First-principles data

SiBO$_3$F (#4) by r2SCAN+rVV10 → total magnetic moment per atom 0.00 Bohr magnetons per atom
kesterite-type Cu2ZnGeS4, temperature: 300, doping: 20 by a constant relaxation time in r2SCAN with spin-orbit coupling → constant-relaxation-time thermoelectric power for 10²⁰ electrons/cm³ at 300 K -88 μV/K, p-type Seebeck coefficient S (CRTA, p = 10²⁰ cm⁻³, T = 300 K) 200 μV/K
ScOI (#59) by r2SCAN → mean atomic volume 23.9 Å^3/atom
CaLa$_3$Co$_3$C$_3$ (#47) by r2SCAN → absolute spin polarisation at the Fermi level 0.0 %